First-principles data

Al$_2$O$_3$ (amorphous, bare surface), surface O atom (bonded to 2 Al, and to W of the adsorbate; 0.1 Å above the adsorbate-free surface's top heavy atom) beside intact adsorbed WF6, coverage 0.90 per nm² by r2SCAN+rVV10 (remark: one small patch, and a learned potential made the glass; partly dissociated, with a bond stretched by over 18%; at best metastable, as a reacted form is lower) → minimum bond distance r$_{min}$(O–Al) 1.79 Å, maximum bond distance r$_{max}$(O–Al) 1.96 Å, interatomic distance of the O-W bond (substrate to adsorbate) 1.92 Å
Mg- and Ta-codoped o-Hf$_{0.5}$Zr$_{0.5}$O$_2$ (Pca2₁), Mg at 6.25% and Ta at 12.5% of the cation sublattice, stress-free, one quasi-random Hf13Zr13Ta4Mg2O64 cell by HSE (remark: not checked against measurements) → lattice constant a 5.248 Å, unit-cell dimension along the b axis 5.015 Å, lattice parameter c 5.054 Å
4H-SiC, complex formed by substitutional arsenic on the silicon site and a silicon vacancy (AsSi–VSi), 4H polytype, charge -3, on the Si site with 4 C at 1.88 to 1.89 Å and the Si site with 4 C at 1.89 to 1.90 Å, atom: C with 3 Si at 1.77 Å, 2.1 Å from the defect by PBEsol ΔSCF on r2SCAN geometries (remark: such values missed their lab check) → C 1s core-level shift relative to the same site in the perfect crystal -2.88 eV, C 1s XPS chemical shift vs. the mean of all carbon sites in the defect-free crystal -2.90 eV
the aqueous oxidation of the Si-Si bond of Si(SiH3)(OH)2-SiH3 (a cluster model of silicon) by HO2⁻, 4 further explicit waters, etchant at 1 mol/L, multistep oxidation by ωB97M-V/C-PCM//B3LYP-D4 (remark: this method missed its lab check) → complexation free energy at 25 °C (reactant complex minus separated reactants) -22.2 kJ mol⁻¹, ΔG‡(TS1) vs. separated reactants (Si–O formation, 25 °C) 6.4 kJ mol⁻¹, free energy ΔG of the reaction intermediate referenced to infinitely separated reactants (adduct, 25 °C) -8.4 kJ mol⁻¹, G$_{rel}$ of TS2 (Si–O formation + Si–Si scission + O–O scission + H transfer, 25 °C, zero at isolated reactants) 4.9 kJ mol⁻¹, free energy of the product complex with respect to the isolated reactants at 25 °C -570.9 kJ mol⁻¹
reaction Ru(cod)(CO)3* + O* → Ru(cyclo[CCH2CH2CHCHCH2CH2CH])(CO)3* + OH* on Ru(0001) precovered with 7.5 O per nm², 1.59 nm² cell, cod: 1,5-cyclooctadiene by harmonic transition-state theory on optB88-vdW//rev-vdW-DF2 (remark: the same calculation in rev-vdW-DF2 missed its lab check on clean surfaces' barriers; a ligand is bound by another atom than usual; may be too fast, as any rise to the separated fragments isn't counted) → log10 of the forward rate constant in s⁻¹ at 200 °C, per site at unit coverages -4.6, log10 of the forward rate constant in s⁻¹ at 300 °C, per site at unit coverages -1.5, log10 of the forward rate constant in s⁻¹ at 400 °C, per site at unit coverages 0.8
parallel bilayer GaS with AbbA BccB stacking, under a vertical pressure of 8 GPa, sites lettered from the bottom, anions in capitals by DFT-LDA (remark: not checked against measurements) → VBM relative to the vacuum level above -5.655 eV, E$_{CBM}$ − E$_{vac}$ (top side) -4.182 eV
Ti(CH3CH(CH3)O)4 adsorbed on Si-terminated C54-TiSi2(111) precovered with 2.8 CH3CH(CH3)O per nm², 1.82 nm² cell by rev-vdW-DF2 (remark: this method missed its lab check on clean surfaces; the surface itself rearranges; the search may have missed a lower arrangement of the layer; the clean surface was searched harder than the layer; it binds differently on the clean surface) → adsorption energy penalty vs. the clean surface (positive = weaker binding) 0.94 eV
cubic Ni$_3$Si (Pm$\bar{3}$m, #221), substitutional osmium on the nickel site (OsNi) by r²SCAN → QTAIM atomic charge q(Os) -0.86 e, local magnetic moment on Os 0.06 μB, relaxation volume ΔV$_{rel}$ 5.8 Å^3, nearest Os–Si separation 2.48 Å, nearest Os–Ni separation 2.52 Å
bixbyite In$_2$O$_3$ (Ia$\bar{3}$, #206), complex formed by substitutional aluminum on the indium site and substitutional gallium on the indium site (AlIn–GaIn), charge +1, spin 1/2, on the In site with 6 O at a mean 2.18 Å and the In site with 6 O at a mean 2.19 Å, about C1 symmetry by HSE → integrated spin density summed over all Al sites -0.01 electrons, integrated spin density summed over all Ga sites -0.01 electrons, integrated spin density summed over all In sites -0.01 electrons, integrated spin density summed over all O sites 1.03 electrons
cubic CuI (F$\bar{4}$3m, #216), in shear on (111) along [-1-12], other stresses relaxed by r²SCAN → normal strain ε$_n$ across the shear plane at γ = 1.4% 0.0 %, normal strain ε$_n$ across the shear plane at γ = 3.5% 0.0 %, normal strain ε$_n$ across the shear plane at γ = 7% 0.0 %, normal strain ε$_n$ across the shear plane at γ = 10.5% 0.1 %, normal strain ε$_n$ across the shear plane at γ = 14% 0.2 %, normal strain ε$_n$ across the shear plane at γ = 17.5% 0.3 %
monoclinic HfO$_2$ (P2$_1$/c, #14), complex formed by substitutional tin on the hafnium site and substitutional zirconium on the hafnium site (SnHf–ZrHf), charge -2, atom: Sn with 7 O at 2.14 to 2.60 Å, part of the defect by PBEsol ΔSCF on r2SCAN geometries (remark: such values missed their lab check, which had only other elements) → Sn 3d XPS chemical shift vs. Sn on the Hf site (q = 0) -2.16 eV
vacuum-separated HfO$_2$ (001) slab containing 6 cation layers and constructed from the monoclinic structure (space group P21/c), 2×1 cell, bare, doped with 1 Nb for Hf and 1 N for O per 53 Å² cell, dopants in the outermost cation layer by r2SCAN on r2SCAN+rVV10 geometries (remark: the same calculation in r2SCAN+rVV10 missed its lab check) → Nb segregation energy relative to the central layer of the film, negative for favorable segregation -0.751 eV per Nb
amorphous In-Ga-Zn oxide (In:Ga:Zn = 10:1:1), In atom (neighbours O at 2.08, 2.10, 2.17, 2.18, 2.26 and 2.27 Å; nearest metal Zn at 3.01 Å; 2.6 Å from the defect) at interstitial H (charge +1; as a hydroxyl; nearest metals In at 2.6 Å, In at 2.6 Å, Zn at 2.7 Å, In at 2.8 Å and In at 3.3 Å) by LAK ΔSCF on r2SCAN geometries (remark: not checked against measurements; a learned potential made the glass; without the cell's charged background, about 0.2 eV higher per unit of positive charge) → ΔE$_B$(In 3d) with respect to the pristine-film In average -0.25 eV
non-crystalline In–Ga–Zn oxide with [In]:[Ga]:[Zn] = 2:1:2, Ga atom (bonded to 5 O; 3.70 Å from the defect) at interstitial H (charge -1; as H on metal; nearest metals In at 1.8 Å, Zn at 1.9 Å, Ga at 2.7 Å, Zn at 2.8 Å and In at 3.6 Å) by r²SCAN (remark: such values missed their lab check; a learned potential made the glass; usually not the lowest form at this charge; includes a lasting rearrangement of the glass; the sign means little, as η is near 1) → ⁷¹Ga quadrupole coupling constant (C_Q) 15.7 MHz, electric-field-gradient (EFG) asymmetry η 0.90
gas-phase protolysis Ti(CH3)2Cp2 + HI → Ti(CH3)Cp2I + CH4 by PBE0-D3(BJ)//ωB97X-D3(BJ) (remark: the same calculation in ωB97M-V missed its lab check on transition metals' reaction enthalpies) → H(products) − H(reactants) at 298 K -192.5 kJ mol⁻¹
H interstitial in amorphous InGaZnO$_4$, 168-atom sample no. 5 by HISS + transition-state theory with r2SCAN prefactors (remark: a learned potential made the glass; the activation energy is too high, to judge by measurements) → log10 D$_{eff}$ [cm²/s] (T = 100 °C, E$_F$ = CBM, trapping at q = -1) -20.9, log10 D$_{eff}$ [cm²/s] (T = 200 °C, E$_F$ = CBM, trapping at q = -1) -17.1